First-principles data

Within SevenNet-0 (machine-learned potential), GaZnIr₂ (Cmmm) is found to have a c44 of 56.97 GPa, a Poisson's ratio from the Hill-averaged bulk and shear moduli of 0.421, a speed of sound (longitudinal, polycrystalline) of 4.245 km s⁻¹, a speed of sound (shear waves, polycrystal) of 1.568 km s⁻¹ and an elastic-constant Debye temperature TD of 218.9 K.
Al substituting for In in YCu4In (F-43m) (1 in 4) was studied in r²SCAN0, where its theoretical largest gap near EF equals 0.566 eV and its theoretical E_gap (HOMO-LUMO) equals 0.566 eV.
Within r²SCAN, a neutral Nb vacancy (6-fold site) in LiBa5Nb4O15 (R-3m) (25-atom cell, from the pure elements) is found to have an E_f of 15.41 eV.
The (001) surface of HfNbSn (I4/mmm) (7.6 Å film) was studied in HSE, where its theoretical band gap equals 0.00 eV.
Within r²SCAN, the (010) surface of La3FeAu (C2/m) (5.7 Å film) is found to have an average distance from each atom to its closest neighbor of 2.614 Å, a distance between the top and bottom atomic planes of the slab of 5.032 Å and a minimum nearest-neighbour distance of 2.131 Å.
The (11-20) surface of CsLaTe2 (R-3m) (9.4 Å film) was studied in HSEsol, where its EA equals 2.37 eV.
Within r²SCAN+SOC, the (1 0 0) facet of Zn₂WTi₅ (I4/mmm) (film thickness 11.3 Å) is found to have a density of states N(E) averaged over approximately EF ± 0.2 eV of 1.347 states/eV per atom.
Within r²SCAN, a neutral Zr vacancy (site 1 of 2) in ZnTiZr₄ (Cmmm) (36-atom supercell, referenced to the pure elements) is found to have an E_f of 2.25 eV.